DFT results

DFT-HSE06 predicts that sulfur substituting for selenium in MgIn2Se4 [I-42m] (12.5% S doping) has a calculated widest gap near the Fermi level of 2.028 eV and a calculated gap between filled and empty levels of 2.028 eV.

DFT (LDA) gives WSTe [R3m] a volume of 20.5 Å³ per atom.